HSE06 predicts that LaAcIn2Se4 (space group P2/m) has a theoretical lowest direct bandgap of 1.83 eV, a theoretical fundamental gap including spin–orbit effects of 1.50 eV and a theoretical lowest direct energy gap with spin–orbit effects of 1.81 eV.
HSE06 predicts that C24H20N2O10 (space group P1) has a theoretical lowest direct bandgap of 3.28 eV and a theoretical fundamental gap including spin–orbit effects of 3.26 eV.
HSE06 predicts that Rb4I3Br (space group Cmmm) has a theoretical lowest direct bandgap of 4.87 eV, a theoretical fundamental gap including spin–orbit effects of 4.56 eV and a theoretical lowest direct energy gap with spin–orbit effects of 4.56 eV.
GW (G0W0 from r²SCAN) gives BaFeF4 (space group Cmc21) a theoretical lowest direct bandgap of 5.23 eV, a theoretical fundamental gap including spin–orbit effects of 5.23 eV, a spectral weight of the quasiparticle peak at the VBM of 0.73 and a quasiparticle renormalization factor Z at the CBM of 0.81.
HSE06 predicts that NaBaSc(BO3)2 (space group R-3) has a theoretical lowest direct bandgap of 5.83 eV and a theoretical fundamental gap including spin–orbit effects of 5.83 eV.
GW (G0W0 from r²SCAN) predicts that BaMn2O3 (space group Immm) has a theoretical lowest direct bandgap of 2.62 eV, a theoretical fundamental gap including spin–orbit effects of 2.34 eV, a spectral weight of the quasiparticle peak at the VBM of 0.71 and a quasiparticle renormalization factor Z at the CBM of 0.80.
HSE06 gives C10H12N2O3S (space group P-1) a theoretical lowest direct bandgap of 2.84 eV and a theoretical fundamental gap including spin–orbit effects of 2.81 eV.
HSE06 gives Cs2KSnBr6 (space group I4/m) a theoretical lowest direct bandgap of 0.87 eV.
HSE06 predicts that TlHgCoCl5 (space group C2/c) has a theoretical lowest direct bandgap of 3.04 eV and a theoretical fundamental gap including spin–orbit effects of 3.03 eV.
r²SCAN+rVV10 predicts that Cs2LiAgSe2 (space group Ibam) has a theoretical lowest direct bandgap of 2.10 eV.
HSE06 predicts that Rb2BeSiSe4 (space group Fddd) has a theoretical lowest direct bandgap of 3.46 eV and a theoretical fundamental gap including spin–orbit effects of 3.28 eV.
HSE06 predicts that Na3H2Cl (space group P-3m1) has a theoretical lowest direct bandgap of 5.25 eV and a theoretical fundamental gap including spin–orbit effects of 5.06 eV.
HSE06 predicts that KPuO2 (space group P63/mmc) has a theoretical lowest direct bandgap of 1.54 eV.
HSE06 gives NaGaSn2F8 (space group P-1) a theoretical lowest direct bandgap of 4.30 eV, a theoretical fundamental gap including spin–orbit effects of 4.21 eV and a theoretical lowest direct energy gap with spin–orbit effects of 4.29 eV.
HSE06 predicts that antimony(III) bromide (space group Pnma) has a theoretical lowest direct bandgap of 3.91 eV, a theoretical fundamental gap including spin–orbit effects of 3.67 eV and a theoretical lowest direct energy gap with spin–orbit effects of 3.78 eV.
r²SCAN+rVV10 predicts that C18H15NO3 (space group P-1) has a theoretical lowest direct bandgap of 3.16 eV.